When S6 Se1 Sn7 (R-3) ((11-20)-plane biaxial strain: +2.25%) is calculated with DFT-r2SCAN, the calculated band gap Eg is 0.00 eV.